Calculated properties

AlCo3Na2Ni2O12 [P31m] was studied in r2SCAN meta-GGA (remark: the magnetic order is undecided), where its largest atomic moment equals 0.44 μB, its magnetisation equals 0.11 T and its lead of parallel spins over the best other order equals 0.0 meV per magnetic atom.
Within r2SCAN+U, F5HMn3 [Cmmm] is found to have a largest atomic moment of 4.27 μB, a magnetisation of 0.00 T and a lead of parallel spins over the best other order of -29 meV per magnetic atom.
Within r2SCAN meta-GGA, Co2I5Mg2Ti9 [P-4m2] (remark: the magnetic order is undecided) is found to have a largest atomic moment of 1.37 μB, a magnetisation of 0.04 T and a size of the spin polarisation at Fermi level of 15 %.
Within r2SCAN+U, Cr12O17S [P2/c] is found to have a largest atomic moment of 2.43 μB, a magnetisation of 0.00 T and a lead of parallel spins over the best other order of -42 meV per magnetic atom.
Ag2Ni3O9Te2 [P1] was studied in r2SCAN+U, where its largest atomic moment equals 1.71 μB, its magnetisation equals 0.00 T and its lead of parallel spins over the best other order equals -5.2 meV per magnetic atom.
Within r2SCAN meta-GGA, Cs8Po [I4/m] is found to have a largest atomic moment of 0.03 μB and a magnetisation of 0.01 T.
Ni13O14 [R-3] was studied in r2SCAN meta-GGA, where its largest atomic moment equals 1.60 μB, its magnetisation equals 0.00 T, its size of the spin polarisation at Fermi level equals 100 % and its lead of parallel spins over the best other order equals -111 meV per magnetic atom.
YWMoO6 [P312] was studied in r2SCAN meta-GGA, where its largest atomic moment equals 1.52 μB, its magnetisation equals 0.00 T and its lead of parallel spins over the best other order equals -13 meV per magnetic atom.
Within r2SCAN meta-GGA, L10 IrMn [P4/mmm] is found to have a largest atomic moment of 3.43 μB, a magnetisation of 0.00 T, a size of the spin polarisation at Fermi level of 0.00 % and a lead of parallel spins over the best other order of -183 meV per magnetic atom.
Within r2SCAN meta-GGA, CaLa3Rh4O14 [R-3m] (remark: the magnetic order is undecided) is found to have a largest atomic moment of 0.66 μB, a magnetisation of 0.21 T, a size of the spin polarisation at Fermi level of 99 % and a lead of parallel spins over the best other order of -1 meV per magnetic atom.
AlFeNaO6Pr [P21/m] was studied in r2SCANh (remark: 4f moments left out), where its largest atomic moment equals 2.31 μB, its magnetisation equals 0.00 T and its lead of parallel spins over the best other order equals -31 meV per magnetic atom.
CaCo6NaNbSb8Ti3V2 [Pm] was studied in r2SCAN meta-GGA, where its largest atomic moment equals 0.69 μB, its magnetisation equals 0.00 T and its size of the spin polarisation at Fermi level equals 27 %.
Within r2SCAN+U, CuBe4O5 [P-4m2] is found to have a largest atomic moment of 0.66 μB and a lead of parallel spins over the best other order of -3 meV per magnetic atom.
spinel MgNi2O4 was studied in r2SCAN meta-GGA, where its largest atomic moment equals 0.96 μB, its magnetisation equals 0.34 T and its size of the spin polarisation at Fermi level equals 100 %.
Ba7O12Ru2 [P21212] was studied in r2SCAN meta-GGA, where its largest atomic moment equals 1.51 μB, its magnetisation equals 0.00 T and its lead of parallel spins over the best other order equals -7 meV per magnetic atom.
Within r2SCAN meta-GGA, CuNiVO4 [Cmcm] is found to have a largest atomic moment of 1.61 μB, a magnetisation of 0.00 T and a lead of parallel spins over the best other order of -7 meV per magnetic atom.
Within r2SCAN meta-GGA, B4HfMn [Cmmm] is found to have a largest atomic moment of 1.74 μB, a magnetisation of 0.00 T, a size of the spin polarisation at Fermi level of 0.00 % and a lead of parallel spins over the best other order of -29 meV per magnetic atom.
Ba3O6PbRu [R-3c] was studied in r2SCAN meta-GGA, where its largest atomic moment equals 1.09 μB, its magnetisation equals 0.00 T and its lead of parallel spins over the best other order equals -2 meV per magnetic atom.
Within r2SCAN meta-GGA, FeMnSi2 [Fm-3m] is found to have a largest atomic moment of 0.30 μB, a magnetisation of 0.14 T, a size of the spin polarisation at Fermi level of 50 % and a lead of parallel spins over the best other order of 4 meV per magnetic atom.
CuPd3O4 [Pmna] was studied in r2SCAN+rVV10, where its largest atomic moment equals 0.57 μB, its magnetisation equals 0.00 T and its lead of parallel spins over the best other order equals -44 meV per magnetic atom.
Mo3Si3Tc2 [P63/mcm] was studied in r2SCAN meta-GGA (remark: the magnetic order is undecided), where its largest atomic moment equals 0.17 μB, its magnetisation equals 0.09 T, its size of the spin polarisation at Fermi level equals 14 % and its lead of parallel spins over the best other order equals 1 meV per magnetic atom.
Within r2SCAN meta-GGA, P2SeTi3 [P63/mmc] (remark: the magnetic order is undecided) is found to have a largest atomic moment of 0.46 μB, a magnetisation of 0.13 T, a size of the spin polarisation at Fermi level of 2 % and a lead of parallel spins over the best other order of 2 meV per magnetic atom.
As measured, MnF3 (monoclinic, C2/c) has an ordered moment of 4 μB (for Mn, 4.2 K). manganese(III) fluoride (MnF3) [R-3c] was studied in r2SCAN meta-GGA, where its largest atomic moment equals 3.35 μB, its magnetisation equals 0.86 T and its lead of parallel spins over the best other order equals 23 meV per magnetic atom.
Ag2CuO4 [I41/a] was studied in r2SCAN+U, where its largest atomic moment equals 0.59 μB, its magnetisation equals 0.00 T and its lead of parallel spins over the best other order equals -2 meV per magnetic atom.
BiMnO5Ti [Pbam] was studied in r2SCAN+U, where its largest atomic moment equals 3.31 μB, its magnetisation equals 0.00 T and its lead of parallel spins over the best other order equals -36.6 meV per magnetic atom.
Within r2SCAN+U, GeNi3O6 [R-3] is found to have a largest atomic moment of 1.65 μB, a magnetisation of 0.00 T and a lead of parallel spins over the best other order of -1 meV per magnetic atom.
HfMnCo4Al2 [P4/mmm] was studied in r2SCAN meta-GGA, where its largest atomic moment equals 3.13 μB, its magnetisation equals 0.59 T, its size of the spin polarisation at Fermi level equals 84 % and its lead of parallel spins over the best other order equals 14 meV per magnetic atom.
Within optB86b-vdW, BrHfS [R3m] (remark: the magnetic order is undecided) is found to have a largest atomic moment of 0.18 μB, a magnetisation of 0.09 T, a size of the spin polarisation at Fermi level of 45 % and a lead of parallel spins over the best other order of 0.0 meV per magnetic atom.
Within r2SCAN meta-GGA, Na2NiO4Ti [P2/m] is found to have a largest atomic moment of 1.62 μB, a magnetisation of 0.00 T and a lead of parallel spins over the best other order of -7 meV per magnetic atom.
Within r2SCAN+U, CuMg5O6 [C2] is found to have a largest atomic moment of 0.66 μB, a magnetisation of 0.00 T and a lead of parallel spins over the best other order of -23 meV per magnetic atom.
Co17Hf2 [R-3m] was studied in r2SCAN meta-GGA, where its largest atomic moment equals 1.91 μB, its magnetisation equals 1.42 T, its size of the spin polarisation at Fermi level equals 49 % and its lead of parallel spins over the best other order equals 98 meV per magnetic atom.
Within r2SCAN+U, Ni3O4 [Cmmm] is found to have a largest atomic moment of 1.66 μB, a magnetisation of 0.00 T and a lead of parallel spins over the best other order of -105 meV per magnetic atom.